DFT results

Calculations on interstitial P in TiW3 (Fm-3m) with r²SCAN yield a binding energy of one added P atom of -2.33 eV, a volume that one added P atom takes up of 19.2 Å³ and a change of the cell's net moment with one P atom added of 0.00 μB.
With r²SCAN, we obtain for interstitial P in Co6Al19 (C2/m) a binding energy of one added P atom of -0.25 eV, a volume that one added P atom takes up of 3.2 Å³ and a change of the cell's net moment with one P atom added of 0.00 μB.
Calculations on the P$_{\mathrm{i}}$ defect in Pd$_{4}$Ge (P$\bar{1}$) with r²SCAN yield a binding energy of one added P atom of 0.30 eV, a volume that one added P atom takes up of 20.1 Å³ and a change of the cell's net moment with one P atom added of 0.00 μB.
With r²SCAN, we obtain for the P$_{\mathrm{i}}$ defect in PrMg$_{5}$ (P6/mmm) (remark: 4f moments left out) a binding energy of one added P atom of 1.67 eV, a volume that one added P atom takes up of 13.7 Å³ and a change of the cell's net moment with one P atom added of 0.00 μB.
Calculations on the P$_{\mathrm{i}}$ defect in CaGd$_{4}$O$_{7}$ (P$\bar{1}$) with r²SCAN yield a binding energy of one added P atom of -3.12 eV, a volume that one added P atom takes up of 13.3 Å³ and a change of the cell's net moment with one P atom added of -1 μB.
With r²SCAN, we obtain for interstitial P in Fe8Pt (I4/mmm) a binding energy of one added P atom of -1.92 eV, a volume that one added P atom takes up of 18.1 Å³ and a change of the cell's net moment with one P atom added of -0.37 μB.
With r²SCAN, we obtain for the P$_{\mathrm{i}}$ defect in C40 NbSi$_{2}$ (P6$_{2}$22) (remark: sensitive to the k-mesh) a binding energy of one added P atom of -2.93 eV.
With r²SCAN, we obtain for the P$_{\mathrm{i}}$ defect in Zr$_{8}$C$_{3}$N$_{2}$ (C2/m) a binding energy of one added P atom of 2.19 eV, a volume that one added P atom takes up of 13.3 Å³ and a change of the cell's net moment with one P atom added of 0.00 μB.